Computed values

amorphous HfO2 with a surface fluorine density of 6.7 nm⁻², surface Hf atom (bonded to 5 O and F, and to N of the adsorbate; 3.3 Å below the adsorbate-free surface's top heavy atom) beside intact adsorbed SiMe3(NMe2), surface coverage 0.84 nm⁻² / PBEsol ΔSCF on r²SCAN+rVV10 geometries (remark: its lab check passed, but had no case like this; one small patch, and a learned potential made the glass; the surface is metastable, as it has a lower form; its calibration, in a metal, may not carry over; less sure for a transition metal in a compound) / core-level Hf 4f7/2 binding energy (from the vacuum level of the adsorbate-free surface, calibrated to one measured line): 22.14 eV